Computed values

[diffusion Monte Carlo on cohesion (with LDA's fixed nodes, against r²SCAN)] KSbTeO6 (Imma): change in cohesive energy on going from DFT to diffusion QMC = -0.14 eV atom⁻¹
[diffusion Monte Carlo on cohesion (with LDA's fixed nodes, against r²SCAN+rVV10)] N2Sr2Zn (I4/mmm, no. 139): change in cohesive energy on going from DFT to diffusion QMC = -0.42 eV atom⁻¹
[diffusion Monte Carlo on cohesion (with LDA's fixed nodes, against r²SCAN)] NaAlS2 (I-42d): change in cohesive energy on going from DFT to diffusion QMC = 0.03 eV atom⁻¹
[diffusion Monte Carlo on cohesion (with LDA's fixed nodes, against r²SCAN)] N3NaSi2 (Cmc21, no. 36): change in cohesive energy on going from DFT to diffusion QMC = 0.04 eV atom⁻¹
[diffusion Monte Carlo on cohesion (with LDA's fixed nodes, against r²SCAN)] C6H12PN3 (R3m): change in cohesive energy on going from DFT to diffusion QMC = 0.04 eV atom⁻¹
[diffusion Monte Carlo on cohesion (with LDA's fixed nodes, against r²SCAN)] Al3Ca3O14SbSi2 (P321, no. 150): change in cohesive energy on going from DFT to diffusion QMC = 0.02 eV atom⁻¹
[diffusion Monte Carlo on cohesion (with LDA's fixed nodes, against r²SCAN)] BaCaMgP2 (P3m1, no. 156): change in cohesive energy on going from DFT to diffusion QMC = -0.15 eV atom⁻¹
[diffusion Monte Carlo on cohesion (with LDA's fixed nodes, against r²SCAN)] Ca5P8 (C2/m, no. 12): change in cohesive energy on going from DFT to diffusion QMC = -0.19 eV atom⁻¹
[diffusion Monte Carlo on cohesion (with LDA's fixed nodes, against r²SCAN+rVV10)] Al2CS (R-3m, no. 166): change in cohesive energy on going from DFT to diffusion QMC = -0.13 eV atom⁻¹
[diffusion Monte Carlo on cohesion (with LDA's fixed nodes, against r²SCAN)] calcium cyanate (R3c, no. 161): change in cohesive energy on going from DFT to diffusion QMC = -0.05 eV atom⁻¹
[diffusion Monte Carlo on cohesion (with LDA's fixed nodes, against r²SCAN)] Ba4MgN6Si2 (Fddd, no. 70): change in cohesive energy on going from DFT to diffusion QMC = -0.09 eV atom⁻¹
[diffusion Monte Carlo on cohesion (with LDA's fixed nodes, against r²SCAN)] Al2BeN4Si (I-42m, no. 121): change in cohesive energy on going from DFT to diffusion QMC = -0.02 eV atom⁻¹
[diffusion Monte Carlo on cohesion (with LDA's fixed nodes, against r²SCAN)] Al2SiTe (Pna21): change in cohesive energy on going from DFT to diffusion QMC = 0.00 eV atom⁻¹
[diffusion Monte Carlo on cohesion (with LDA's fixed nodes, against r²SCAN+rVV10)] RbSrCl3 (R-3): change in cohesive energy on going from DFT to diffusion QMC = -0.04 eV atom⁻¹
[diffusion Monte Carlo on cohesion (with LDA's fixed nodes, against r²SCAN)] Sr3Al2N4 (Pnna): change in cohesive energy on going from DFT to diffusion QMC = -0.06 eV atom⁻¹
[diffusion Monte Carlo on cohesion (with LDA's fixed nodes, against r²SCAN)] AlO3Rb3 (C2/m, no. 12): change in cohesive energy on going from DFT to diffusion QMC = -0.01 eV atom⁻¹
[diffusion Monte Carlo on cohesion (with LDA's fixed nodes, against r²SCAN)] As5Ba8H (C2, no. 5): change in cohesive energy on going from DFT to diffusion QMC = -0.07 eV atom⁻¹
[diffusion Monte Carlo on cohesion (with LDA's fixed nodes, against r²SCAN)] Sc3AlO6 (R-3): change in cohesive energy on going from DFT to diffusion QMC = -0.08 eV atom⁻¹
[diffusion Monte Carlo on cohesion (with LDA's fixed nodes, against r²SCAN)] monoclinic lithium metaborate: change in cohesive energy on going from DFT to diffusion QMC = -0.01 eV atom⁻¹
[diffusion Monte Carlo on cohesion (with LDA's fixed nodes, against r²SCAN)] elemental phosphorus (P63/mmc, no. 194): change in cohesive energy on going from DFT to diffusion QMC = -0.10 eV atom⁻¹
[diffusion Monte Carlo on cohesion (with LDA's fixed nodes, against r²SCAN+rVV10)] KTe2Y (R-3m, no. 166): change in cohesive energy on going from DFT to diffusion QMC = 0.05 eV atom⁻¹
[diffusion Monte Carlo on cohesion (with LDA's fixed nodes, against r²SCAN)] ordered Ba0.5Sr0.5Al2O4 (Imm2, no. 44): change in cohesive energy on going from DFT to diffusion QMC = -0.03 eV atom⁻¹
[diffusion Monte Carlo on cohesion (with LDA's fixed nodes, against r²SCAN)] monoclinic sodium yttrium chloride (P21/c, no. 14): change in cohesive energy on going from DFT to diffusion QMC = 0.04 eV atom⁻¹
[diffusion Monte Carlo on cohesion (with LDA's fixed nodes, against r²SCAN+rVV10)] orthorhombic tellurium(VI) fluoride: change in cohesive energy on going from DFT to diffusion QMC = -0.33 eV atom⁻¹
[diffusion Monte Carlo on cohesion (with LDA's fixed nodes, against r²SCAN)] antifluorite dipotassium monoxide: change in cohesive energy on going from DFT to diffusion QMC = 0.04 eV atom⁻¹
[diffusion Monte Carlo on cohesion (with LDA's fixed nodes, against r²SCAN)] Ca3C3Br2 (Cmcm): change in cohesive energy on going from DFT to diffusion QMC = -0.07 eV atom⁻¹
[diffusion Monte Carlo on cohesion (with LDA's fixed nodes, against r²SCAN+rVV10)] KLi2Sb (Fm-3m, no. 225): change in cohesive energy on going from DFT to diffusion QMC = -0.06 eV atom⁻¹
[diffusion Monte Carlo on cohesion (with LDA's fixed nodes, against r²SCAN)] As2Se2Te (P21/c, no. 14): change in cohesive energy on going from DFT to diffusion QMC = -0.02 eV atom⁻¹
[diffusion Monte Carlo on cohesion (with LDA's fixed nodes, against r²SCAN)] Ca4AsBr5 (Cmmm): change in cohesive energy on going from DFT to diffusion QMC = -0.06 eV atom⁻¹
[diffusion Monte Carlo on cohesion (with LDA's fixed nodes, against r²SCAN)] rubidium hexafluoroscandate (Fm-3m, no. 225): change in cohesive energy on going from DFT to diffusion QMC = 0.04 eV atom⁻¹
[diffusion Monte Carlo on cohesion (with LDA's fixed nodes, against r²SCAN+rVV10)] magnesium tetraboride (Pnma, no. 62): change in cohesive energy on going from DFT to diffusion QMC = -0.31 eV atom⁻¹
[diffusion Monte Carlo on cohesion (with LDA's fixed nodes, against r²SCAN)] Ba2O3Rb2 (R-3m, no. 166): change in cohesive energy on going from DFT to diffusion QMC = -0.12 eV atom⁻¹